Crystal	Symmetry	System	Method	Remark	¹⁷O isotropic hyperfine coupling constant [MHz]	¹⁷O dipolar hyperfine coupling T (A∥ = a_iso + 2T) [MHz]
alpha-Al2O3	R-3c	Mg on Al's site next to Si on Al's site, charge -1, spin 1/2, about C1 symmetry, nucleus: O with 1 Si at 1.74 Å and 3 Al at 1.87 to 2.12 Å, 1.74 Å from the atom with the most spin	r2SCAN on HSE06 geometries	this charge is never the stable one; in a test radical the isotropic part was over 25% off the all-electron value	-104	-7.94